Calculated properties

According to r2SCAN+rVV10, the reaction Si2Cl6 → SiCl3* + SiCl3* (dissociative adsorption; SiCl3 = trichlorosilyl) on bare Ge(100) showing the p(2×2) buckled-dimer structure (1.28 nm² cell) has a newly formed Si-Ge bond length in the product (shorter of two) of 2.37 angstrom and a longer of the two new Si-Ge bond distances in the product of 2.37 angstrom.